Zn2SnTe2Se2 [P2]; PBEsol; shear modulus (VRH average): 19.90 GPa; VRH-averaged elastic modulus E: 50.84 GPa; highest zone-center phonon frequency of the computed cell: 211.8 cm-1; mixing enthalpy with respect to P-42m Zn2SnSe4 and P-42m Zn2SnTe4: 14.63 meV atom⁻¹; ν_H: 0.278; longitudinal acoustic velocity (polycrystalline average): 3.386 km s⁻¹
CuTi6Te2 [#189]; AM05; volume per atom: 17 A^3/atom